DFT results

Calculations on the reaction Ru(dmpd)2* → Ru(dmpd)* + dmpd* on Ru(10-15) precovered with 1.2 dmpd per nm² (1.69 nm² cell, dmpd: 2,4-dimethylpentadienyl) with optB88-vdW//rev-vdW-DF2 (remark: the same calculation in rev-vdW-DF2 missed its lab check on clean surfaces' barriers; a lower path may have been missed; the saddle is mainly another motion than the bond's breaking; DFT didn't follow the whole path) yield an energy of the transition state relative to the gas-phase reactant of -3.06 eV.